Computed values

Crystal; Space group; Case; Theory; Result
C1 N1 Nb1 W1 (11-20) surface; P3m1, No. 156; film thickness 7.3 Å; DFT-r2SCAN; "⟨d_NN⟩ 2.109 Å; separation of the film's two opposite outermost atomic planes 5.807 Å; minimum nearest-neighbour distance 2.007 Å"
B2 cobalt monosilicide (110) surface; -; film thickness 7.9 Å; DFT-PBE; "⟨d_NN⟩ 2.347 Å; separation of the film's two opposite outermost atomic planes 6.073 Å; minimum nearest-neighbour distance 2.291 Å"
AlBAs2; R3m; (11-20) surface, 16.7 Å film; DFT-PBE; "⟨d_NN⟩ 2.174 Å; separation of the film's two opposite outermost atomic planes 15.87 Å; minimum nearest-neighbour distance 2.062 Å"
1T-hafnium diselenide; -; ultrathin sheet, 3-layer; PBE+D3(BJ); "⟨d_NN⟩ 2.672 Å; out-of-plane distance between the outermost atoms 15.36 Å; average layer-to-layer distance 6.092 Å"
Hg1 Mg1 Te3 Zn1 (100) surface; Imm2, No. 44; film thickness 8.9 Å; DFT-PBEsol; "⟨d_NN⟩ 2.680 Å; separation of the film's two opposite outermost atomic planes 7.361 Å; minimum nearest-neighbour distance 2.589 Å"
CoNiGeSi3; -; (11-20) film, about 8 Å thick, with Pd for the outermost Co; DFT-PBE; "⟨d_NN⟩ 2.358 Å; out-of-plane distance between the outermost atoms 6.293 Å; first-neighbor distance from a substitutional site to the film's host atoms 2.468 Å"
Mo1 O1 S1 (100) surface; Cmmm, No. 65; film thickness 13.8 Å; DFT-PBE; "⟨d_NN⟩ 2.083 Å; separation of the film's two opposite outermost atomic planes 13.15 Å; minimum nearest-neighbour distance 1.836 Å"
yttrium oxide (010) surface; Pccn, No. 56; film thickness 6.1 Å; DFT-r2SCAN; "⟨d_NN⟩ 2.211 Å; separation of the film's two opposite outermost atomic planes 4.470 Å; minimum nearest-neighbour distance 2.204 Å"
TiAu2; -; (001) film, about 13 Å thick, with Hg for the outermost Au; DFT-PBEsol; "⟨d_NN⟩ 2.809 Å; out-of-plane distance between the outermost atoms 11.73 Å; first-neighbor distance from a substitutional site to the film's host atoms 2.909 Å"
SnGeSeTe; Pmc21; sheet, 3 layers; rev-vdW-DF2; "⟨d_NN⟩ 2.720 Å; out-of-plane distance between the outermost atoms 14.31 Å; average layer-to-layer distance 5.681 Å"
N2 Sc1 Y1 (010) surface; C2/m, No. 12; film thickness 6.6 Å; DFT-PBEsol; "⟨d_NN⟩ 2.116 Å; separation of the film's two opposite outermost atomic planes 4.995 Å; minimum nearest-neighbour distance 2.042 Å"
As1 In5 N1 P3 (010) surface; Imm2, No. 44; film thickness 4.1 Å; DFT-r2SCAN; "⟨d_NN⟩ 2.383 Å; separation of the film's two opposite outermost atomic planes 6.018 Å; minimum nearest-neighbour distance 2.060 Å"